Computed values

According to DD-PBE0 on HSE06 geometries, magnesium incorporated on the aluminum sublattice neighboring an aluminum vacancy (Mg_Al–V_Al) in 2H-aluminum nitride (charge 0, spin 1, about Cs symmetry, nucleus: Al with 4 N at 1.83 to 1.89 Å, 1.89 Å from the atom with the most spin, mean of 2 alike) (remark: the ground state is unsure; may be spin-contaminated; the isotropic part lacks core polarization) has a ²⁷Al isotropic hyperfine coupling constant of -13.7 MHz and a b(²⁷Al) = (A∥ − A_iso)/2 of 0.64 MHz.

According to PBEsol on HSE06 geometries, germanium incorporated on the aluminum sublattice neighboring zirconium incorporated on the aluminum sublattice (Ge_Al–Zr_Al) in alpha-alumina (R-3c, #167) (charge +1, spin 1/2, about C3 symmetry, nucleus: Al with 6 O at 1.83 to 1.98 Å, 3.41 Å from the atom with the most spin, mean of 3 alike) (remark: this charge is never the stable one; the isotropic part lacks core polarization) has a ²⁷Al isotropic hyperfine coupling constant of 5.52 MHz and a b(²⁷Al) = (A∥ − A_iso)/2 of 0.64 MHz.